Computed values

* K2P2S6 (Immm): the Bethe-Salpeter equation for an X-ray absorption spectrum (on r2SCAN's bands) cross-section at the first peak of the P K edge by the Bethe-Salpeter equation 0.51 Mb
* orthorhombic P1 Pr1 S1 (#62): the Bethe-Salpeter equation for an X-ray absorption spectrum (on r2SCAN's bands) cross-section at the first peak of the P K edge by the Bethe-Salpeter equation 0.32 Mb
* cubic ordered Ga0.25Al0.75P (#215): the Bethe-Salpeter equation for an X-ray absorption spectrum (on r2SCAN's bands) cross-section at the first peak of the P K edge by the Bethe-Salpeter equation 0.27 Mb